Computed values

crystal, space group, functional, result
HfMn4Ta, No. 164, DFT (r2SCAN), mean Hf Bader volume 14.9 Å³; mean Ta Bader volume 17.4 Å³; mean Mn Bader volume 14.4 Å³
Tl3VSe2S2, Fmm2, r²SCAN+rVV10, mean Tl Bader volume 28.9 Å³; mean V Bader volume 10.3 Å³; mean Se Bader volume 32.6 Å³; mean S Bader volume 29.5 Å³
Br2Cs2F4Sn, No. 139, r²SCAN+rVV10, mean Cs Bader volume 36.2 Å³; mean Sn Bader volume 10.6 Å³; mean Br Bader volume 35.3 Å³; mean F Bader volume 16.9 Å³
Au4Ba2Ga3Zn, No. 115, DFT (r2SCAN), mean Ba Bader volume 25.5 Å³; mean Au Bader volume 27.1 Å³; mean Zn Bader volume 16.2 Å³; mean Ga Bader volume 17.3 Å³